First-principles data

1. ordered Hf₀.₅Ti₀.₅H₂ (11-20) surface (R-3m), 8.2 Å film: PBE surface formation energy 1.60 J/m^2